First-principles data

| compound | symmetry | system | method | N(E) within ~0.4 eV of EF [states/eV per atom] |
|---|---|---|---|---|
| IrSn2 | Fm-3m | Ti incorporated on the Sn sublattice, site fraction 1/16 | rev-vdW-DF2 | 0.447 |